{"formula": "Sn3VLa", "sg": "P6_3/mmc, #194", "xc": "r²SCAN", "permittivity at 633 nm (ε1)": 4.7, "permittivity at 633 nm (ε2)": 32}
{"formula": "Ba3Pd3Ga8", "sg": "Immm", "xc": "r²SCAN", "states at the Fermi level [per eV per atom]": 0.26}